Simulation summary

transition-state theory on rev-vdW-DF2//r2SCAN+rVV10 gives the reaction In (second layer) + Ge (top layer) → In (top layer) + Ge (second layer) (direct exchange between the top two layers; the two bonded atoms swap places directly, with no adatom or vacancy to help) on bare Ge(001)-2×1 surface (2.56 nm² surface cell) (remark: not checked against measurements; the reference surface relaxed to a lower form) a log10[k(300 °C)/s⁻¹] of 9.1, a log10[k(400 °C)/s⁻¹] of 9.7 and a log10[k(500 °C)/s⁻¹] of 10.2.

HSE06 hybrid DFT gives Na on Ca's site next to Na on Ca's site in CaF2 [Fm-3m] (in its lowest form at each charge) (remark: the spin is unsure; not checked against measurements) a (0/−1) charge transition level above the VBM of 1.32 eV, a pressure coefficient of ε(0/-1) − EV of -3 meV/GPa and a pressure coefficient of the energy separation from the (0/-1) level up to the CBM of 79 meV/GPa.

LAK on r2SCAN geometries predicts that an O atom (bonded to 3 In; to 3 In and 1 Zn without the defect; 2.81 Å from the defect) at interstitial H (charge -1; as a hydroxyl; nearest metals Zn at 2.5 Å, Zn at 2.6 Å, Zn at 2.6 Å, In at 2.7 Å and In at 2.8 Å) in amorphous indium zinc oxide with an atomic In:Zn ratio of 2:1 (remark: such values missed their lab check; a learned potential made the glass; it may ionize in a larger cell; metals trap two of the electrons, and in HSE06 such forms are almost never as stable as charge +1) has a ¹⁷O quadrupolar coupling constant C_Q of 1.82 MHz.

LAK on r2SCAN geometries predicts that a Ga atom (bonded to 4 O; 3.14 Å from the defect) at an O vacancy holding one H (charge -1; as H on metal; the missing O was bonded to 2 In and 1 Ga; nearest metals Ga at 2.0 Å, In at 2.4 Å, In at 2.4 Å, Zn at 3.1 Å and Ga at 3.1 Å) in amorphous In-Ga-Zn-O (In:Ga:Zn = 2:1:3) (remark: such values missed their lab check; a learned potential made the glass; it may ionize in a larger cell; metals trap two of the electrons, and in HSE06 such forms are almost never as stable as charge +1; includes a lasting rearrangement of the glass) has a C_Q(⁷¹Ga) of 27.0 MHz.

HSE06 hybrid DFT predicts that C_N in zinc blende boron nitride (M_tot = 0 μ_B at q = +1, M_tot = 1 μ_B at q = 0) (remark: from an extrapolated curve; such values missed their lab check) has a lattice relaxation energy in charge state +1, starting from the relaxed structure of charge state 0 of 0.63 eV and a Huang–Rhys S of the final charge state +1 after a vertical transition at the geometry of charge state 0 of 7.3.

PBEsol on HSE06 geometries gives Ir_i in 4H-carborundum (4H polytype, charge 0, spin 1/2, about C1 symmetry, nucleus: Si with 3 C at 1.81 to 2.03 Å and 1 Ir at 2.14 Å, 2.87 Å from the atom with the most spin) (remark: the isotropic part lacks core polarization) a Si-29 contact hyperfine constant of -73.4 MHz and an anisotropic ²⁹Si hyperfine constant b (A∥ = a + 2b) of -3.92 MHz.

a mean-field microkinetic model on RPBE//rev-vdW-DF2 (worse than guessing on published processes) gives thermal ALD of MoSi2 on Si-terminated hexagonal MoSi2(10-11) from MoI4, then Si2Cl6, then H2 (doses: 10 Pa for 2 s then 100 Pa for 10 s then 100 Pa for 10 s, with 5 s purges) (remark: this model missed its lab check; growth from the precursor alone may be false; saturation is unsure, as dense layers rebuild the surface; no growth of MoSi2; that may be false, as this functional puts deposition too far uphill) a net GPC (Mo, 100 °C) of 0.038 atoms/nm² and a net GPC (Si, 100 °C) of 0.020 atoms/nm².

ωB97M-V//ωB97X-D3(BJ) predicts that gaseous TiCl4(py) (name: tetrachloro(pyridine)titanium) (remark: not checked against measurements; far from the other functionals) has an adiabatic electron affinity (AEA) of 2.83 eV and a VDE (anion) of 3.22 eV.

harmonic transition-state theory on optB88-vdW//rev-vdW-DF2 gives the reaction CH3N* → CH3* + N* on Pt(111) (remark: the same calculation in rev-vdW-DF2 missed its lab check on barriers) a log10(k1/s⁻¹), forward step, T = 200 °C of -5.0, a log10(k1/s⁻¹), forward step, T = 300 °C of -1.8, a log10(k1/s⁻¹), forward step, T = 400 °C of 0.5 and a log₁₀(k_−1/s⁻¹), reverse step, per site with θ = 1 for each reacting adsorbate, T = 300 °C of 0.2.

r2SCAN with semicore states predicts that a Zn atom (bonded to 3 O at 1.92 to 1.93 Å) in amorphous gallium zinc oxide with an atomic Ga:Zn ratio of 1:5 (non-defective cell, melt-quench realization 5) (remark: such values missed their lab check; a learned potential made the glass) has a ⁶⁷Zn NMR quadrupolar coupling parameter C_Q of 47.2 MHz.

LAK on r2SCAN geometries predicts that a Ga atom (bonded to 4 O at 1.83 to 1.95 Å) in amorphous Ga2O3 (defect-free, quenched sample 5) (remark: such values missed their lab check; a learned potential made the glass) has a C_Q(⁷¹Ga) of 19.5 MHz.

PBEsol + harmonic transition-state theory on rescaled r2SCAN geometries and vibrations predicts that N migration by the interstitial mechanism in Re [P63/mmc] (in the slowest direction, within the (001) plane) (remark: the same calculation in r2SCAN missed its lab check on diffusivities) has a log10 diffusivity (m²/s, T = 100 °C) of -33.2, a log10 diffusivity (m²/s, T = 400 °C) of -20.9, a log10 diffusivity (m²/s, T = 800 °C) of -15.2, an Arrhenius activation energy Ea of diffusion at 400 °C of 2.05 eV and a log10 D0 (D0 in m²/s, T = 400 °C) of -5.6.

LAK ΔSCF on r2SCAN geometries predicts that a Ga atom (neighbours O at 1.85, 1.92, 1.93, 1.93 and 2.07 Å; nearest metal Ga at 2.88 Å; 2.37 Å from the defect) at interstitial H (charge +1; as a hydroxyl; nearest metals Zn at 2.4 Å, Ga at 2.4 Å, Ga at 2.5 Å, Zn at 2.6 Å and Ga at 2.7 Å) in amorphous Ga-Zn oxide (Ga:Zn = 2:1) (remark: not checked against measurements; a learned potential made the glass; without the cell's charged background, about 0.2 eV higher per unit of positive charge) has a Ga 2p core-level shift (CLS) from the mean Ga binding energy in the pristine film of 0.00 eV.

r2SCAN ΔSCF on r2SCAN+rVV10 geometries gives a Mo atom (bonded to 6 F, and to O of the surface) of intact adsorbed MoF6 on hydroxylated m-HfO2(001) at a bridging OH coverage of 7.6 nm⁻² (0.95 nm⁻² coverage) (remark: not checked against measurements; at best metastable, as a reacted form is lower; less sure for a transition metal in a compound) a ΔBE_initial(Mo 3d5/2) vs. Mo bonded to 6 F in MoF6(g) of -1.48 eV.

harmonic transition-state theory on r2SCAN+rVV10//rev-vdW-DF2 predicts that the decomposition of chemisorbed or physisorbed Hf(NH2)F4 to surface-bound Hf(NH)F4 and H on Hf/N-terminated HfN(100) (remark: the same calculation in rev-vdW-DF2 missed its lab check on barriers) has a log10(k1/s⁻¹), forward step, T = 200 °C of 0.3, a log10(k1/s⁻¹), forward step, T = 300 °C of 2.5, a log10(k1/s⁻¹), forward step, T = 400 °C of 4.0 and a log₁₀(k_−1/s⁻¹), reverse step, per site with θ = 1 for each reacting adsorbate, T = 300 °C of -4.1.

r2SCAN on HSE06 geometries gives the Mg_Ga-Mn_Ga associate in wurtzite gallium mononitride (charge +1, spin 1, about Cs symmetry, nucleus: Ga with 4 N at 1.89 to 2.06 Å, 3.24 Å from the atom with the most spin, mean of 2 alike) a ⁶⁹Ga quadrupole coupling constant of 29.8 MHz and an atomic spin population (Voronoi partitioning) of 0.008 electrons.